Cd3Bi2I12 (space group P-31m, trigonal), sodium-on-cadmium substitution / the study of a defect (r²SCAN+rVV10, against HSE06's band edges, with one trapped carrier's self-interaction removed) / E_f(defect) at EF = (EV + EC)/2 for the most favorable chemical potentials 0.36 eV
silicon dicarbodiimide (Si(CN2)2) (space group Pn-3m, cubic), boron-on-carbon substitution / the study of a defect (r²SCAN, against HSE06's band edges, with one trapped carrier's self-interaction removed) / E_f(defect) at EF = (EV + EC)/2 for the most favorable chemical potentials 1.74 eV
SnCaTe2 (space group P4/mmm, tetragonal), interstitial hydrogen atom / the study of a defect (r²SCAN, against HSE06's band edges) / E_f(defect) at EF = (EV + EC)/2 for the most favorable chemical potentials 1.81 eV
Be3Hg2Cu2SiTe8 (space group C2, monoclinic), interstitial hydrogen atom / the study of a defect (r²SCAN, against HSE06's band edges) / E_f(defect) at EF = (EV + EC)/2 for the most favorable chemical potentials 1.36 eV
AlZnPS (space group R3m, rhombohedral), antisite zinc on the aluminum sublattice / the study of a defect (r²SCAN, against HSE06's band edges, with one trapped carrier's self-interaction removed) / E_f(defect) at EF = (EV + EC)/2 for the most favorable chemical potentials 0.23 eV
Sn2SrBaSe3S (space group P21, monoclinic), antimony-on-selenium substitution / the study of a defect (r²SCAN, against HSE06's band edges, with one trapped carrier's self-interaction removed) / E_f(defect) at EF = (EV + EC)/2 for the most favorable chemical potentials 0.93 eV
Mg14PbCaTe16 (space group Pmm2, orthorhombic), interstitial hydrogen atom / the study of a defect (r²SCAN, against HSE06's band edges) / E_f(defect) at EF = (EV + EC)/2 for the most favorable chemical potentials 1.01 eV
wurtzite beryllium selenide, arsenic-on-selenium substitution / the study of a defect (r²SCAN+rVV10, against HSE06's band edges, with one trapped carrier's self-interaction removed) / E_f(defect) at EF = (EV + EC)/2 for the most favorable chemical potentials 0.06 eV
Na2Ba3HgAs2S2 (space group P-3m1), S vacancy / the study of a defect (r²SCAN, against HSE06's band edges) / E_f(defect) at EF = (EV + EC)/2 for the most favorable chemical potentials 1.52 eV
Al3Cd2Cu3Te6Se2 (space group P2, monoclinic), interstitial hydrogen atom / the study of a defect (r²SCAN, against HSE06's band edges) / E_f(defect) at EF = (EV + EC)/2 for the most favorable chemical potentials 1.67 eV
zinc silicon nitride (ZnSiN2) (space group P-4m2, tetragonal), interstitial silver atom / the study of a defect (r²SCAN, against HSE06's band edges) / E_f(defect) at EF = (EV + EC)/2 for the most favorable chemical potentials 7.67 eV / silver interstitial defect formation energy relative to the pure element, with the Fermi level at midgap 7.48 eV
SbAsSe3 (space group Pnma, orthorhombic), interstitial hydrogen atom / the study of a defect (r²SCAN+rVV10, against HSE06's band edges) / E_f(defect) at EF = (EV + EC)/2 for the most favorable chemical potentials 1.20 eV
hafnium silicate (HfSiO4) (space group I41/amd, tetragonal), interstitial fluorine atom / the study of a defect (r²SCAN, against HSE06's band edges, with one trapped carrier's self-interaction removed) / E_f(defect) at EF = (EV + EC)/2 for the most favorable chemical potentials 2.39 eV / fluorine interstitial defect formation energy relative to the pure element, with the Fermi level at midgap -0.33 eV
Al6MgO10 (space group Cm, monoclinic), interstitial sodium atom / the study of a defect (r²SCAN, against HSE06's band edges) / E_f(defect) at EF = (EV + EC)/2 for the most favorable chemical potentials -1.37 eV / sodium interstitial defect formation energy relative to the pure element, with the Fermi level at midgap -1.60 eV
AuLuS2 (space group R-3m, rhombohedral), phosphorus-on-sulfur substitution / the study of a defect (r²SCAN, against HSE06's band edges) / E_f(defect) at EF = (EV + EC)/2 for the most favorable chemical potentials 2.18 eV
4H-gallium arsenide, interstitial hydrogen atom / the study of a defect (r²SCAN, against HSE06's band edges) / E_f(defect) at EF = (EV + EC)/2 for the most favorable chemical potentials 2.17 eV